We ran DFT-PBEsol on layered hexagonal aluminum nitride (P6₃/mmc) (at 10 GPa) and found that its lowest zone-centre optic mode frequency (negative when imaginary) is 343.9 1/cm.
When Fe₅Pd (P-6m2) is calculated with EAM (force field), the lowest zone-centre optic mode frequency (negative when imaginary) is 47.42 1/cm.
We ran SevenNet-0 (machine-learned potential) on Ba₂NI (R-3m) and found that its lowest zone-centre optic mode frequency (negative when imaginary) is 52.64 1/cm.
We ran DFT (LDA) on ordered Cd₀.₅Zn₀.₅Te (R3m) (-0.75% biaxial strain in the (0001) plane) and found that its lowest zone-centre optic mode frequency (negative when imaginary) is 33.87 1/cm.
We ran CHGNet 0.3.0 (machine-learned potential) on MgCd2HgO4 (R3m) and found that its lowest zone-centre optic mode frequency (negative when imaginary) is 33.97 1/cm.
When K2AuAs (Cmcm) (+2% biaxial strain in the (001) plane, other dimensions held) is calculated with DFT-PBEsol, the lowest zone-centre optic mode frequency (negative when imaginary) is 42.53 1/cm.
When Tl₂CaSi₂ (P4mm) is calculated with PET-OMat-S (machine-learned potential), the lowest zone-centre optic mode frequency (negative when imaginary) is 54.16 1/cm.
When TiSi (Cmmm) (at 7.5 GPa) is calculated with PET-OMat-S (machine-learned potential), the lowest zone-centre optic mode frequency (negative when imaginary) is 186.6 1/cm.
When YGa2Al3N6 (Cm) is calculated with PET-MAD-S 1.6 (machine-learned potential), the lowest zone-centre optic mode frequency (negative when imaginary) is 100.9 1/cm.
We ran GFN1-xTB (tight binding) on hcp copper (+2.4% biaxial strain in the (11-20) plane) and found that its lowest zone-centre optic mode frequency (negative when imaginary) is 56.19 1/cm.
When InF3 (Pm-3m) (-1% biaxial strain in the (110) plane) is calculated with DFT (LDA) (remark: doubtful), the lowest zone-centre optic mode frequency (negative when imaginary) is 111.1 1/cm.
When KBiO2 (R-3m) is calculated with MACE-MPA-0 (machine-learned potential), the lowest zone-centre optic mode frequency (negative when imaginary) is -74.99 1/cm.